First-principles data

formula & case & theory & remark & E$_{seg}$ relative to the same defect in bulk NiAl (negative = bound) [eV] \\
\hline
diffusion of the pair of substitutional S and a vacancy on Ni sites along the Σ7 (321)[-111] symmetric tilt grain boundary in CsCl-type NiAl & - & RPBE & not checked against measurements & -1.38 \\
diffusion of the Al vacancy along the coincidence interface of NiAl(110) with O-terminated α-quartz SiO2(0001) & 15:8 coincidence cell, rotation angle 30°, SiO$_2$ strained by 2.9% and 0.8% & DFT-r2SCAN & this method missed its lab check; an idealized interface & -1.34 \\
diffusion of the pair of substitutional S and a vacancy on Ni sites along the coincidence interface of NiAl(110) with Ta-terminated WC-type TaN(0001) & 13:20 coincidence cell, rotation angle 16.1°, TaN strained by 1.5% and -0.6% & DFT-r2SCAN & this method missed its lab check; an idealized interface & -2.61 \\